G0W0 with the Wannier-Mott model (from r²SCAN) run on Mg2HgZn2Se5 (space group I-4m2, #119) (remark: with the binding by the Wannier-Mott model) finished: computed optical bandgap at the G0W0/BSE level = 2.19 eV, lowest G₀W₀-BSE excitation energy at Q = 0 = 2.19 eV